Computed values

RbAlAs in C2/m was studied in hybrid DFT (HSE06), where its m_e* equals 0.38 m_0.

Within DFT (r2SCAN), wolframite-type MgMoO4 is found to have a m_e* of 1.82 m_0.

Ir2Sn2SeS in Pc (2 + 2 superlattice) was studied in hybrid DFT (HSE06), where its m_e* equals 2.38 m_0.

PNBrCl in Cm ((1+1) SL) was studied in HSE06+D3, where its m_e* equals 2.62 m_0.

BaSrGaNbO6 in R-3m ((2+2) SL) was studied in DFT-PBEsol (remark: doubtful), where its m_e* equals 1.33 m_0.

Within DFT (r2SCAN), Cu2C2N2SeS in P3m1 (2 + 2 superlattice) (remark: doubtful) is found to have a m_e* of 1.06 m_0.

CaZnBiH in P3m1 was studied in GLLB-SC, where its m_e* equals 0.05 m_0.

LaYZn2As2O2 in P21/m ((2+2) SL) was studied in DFT (r2SCAN), where its m_e* equals 0.25 m_0.

ordered AlSb0.5As0.5 in Cmmm ((1+1) SL) was studied in DFT-PBEsol (remark: doubtful), where its m_e* equals 0.17 m_0.

Within DFT (LDA), tetragonal perovskite BaTiO3 is found to have a m_e* of 0.57 m_0. As measured, BaTiO3 (P4mm) has an electron mass of 6.5 m_e (n-type).

Li3AgH4S4 in P2 was studied in DFT-PBEsol, where its m_e* equals 0.45 m_0.

Within DFT-PBEsol, TlRbLi2TeSe in Pm (2 + 2 superlattice) (remark: doubtful) is found to have a m_e* of 0.35 m_0.

Within r2SCAN+D3(BJ), HfTiZr2S2Se6 in Pm ((1+1) SL) (remark: doubtful) is found to have a m_e* of 0.53 m_0.

Within DFT (r2SCAN), Ca2MgBeSb2H2 in P3m1 (1 + 1 superlattice) is found to have a m_e* of 0.37 m_0.

Na2GeO3 in Cmc21 was studied in DFT-PBEsol, where its m_e* equals 0.42 m_0.

Cs2HfF4Br2 in C2/m was studied in WC (remark: doubtful), where its m_e* equals 3.06 m_0.